DFT results

- Cl3CoK(10-10) surface (space group P63/mmc, No. 194), film thickness 5.9 Å: DFT (PBEsol) density of states within about 0.2 eV of the Fermi level 0.920 states/eV per atom, spin polarisation near the Fermi level -96.83 %, largest spin moment on one atom 2.455 μB
- Cu4Ni3(100) surface (space group C2/m, No. 12), film thickness 12.3 Å: BEEF-vdW density of states within about 0.2 eV of the Fermi level 0.873 states/eV per atom